Calculated properties

Task: estimate the HSE06 result for a pair made of a hafnium-for-aluminum substitution and a lanthanum-for-aluminum substitution (Hf(Al)–La(Al)) in corundum (Al2O3) (charge 0, spin 1/2, about C3 symmetry, nucleus: Al with 6 O at 1.84 to 2.01 Å, 3.57 Å from the atom with the most spin, mean of 3 alike).
Answer: ²⁷Al nuclear quadrupole coupling constant (NQCC) -3.94 MHz, quadrupole asymmetry parameter 0.68 and net spin within the atom's Voronoi cell 0.001 electrons

Task: estimate the PBEsol on HSE06 geometries result for Hf on Al's site next to Mg on Al's site in wurtzite AlN (P63mc) (charge +1, spin 1/2, about Cs symmetry, nucleus: Al with 4 N at 1.87 to 1.91 Å, 1.91 Å from the atom with the most spin, mean of 2 alike).
Answer: ²⁷Al nuclear quadrupole coupling constant (NQCC) 4.69 MHz and net spin within the atom's Voronoi cell 0.000 electrons